Compound  Symmetry  System  Theory  Electronic DOS in a window of about ±0.2 eV centered on the Fermi energy [states/eV per atom]
trigonal NbSnPtS6  P3m1  at 1 gigapascals  rev-vdW-DF2  0.272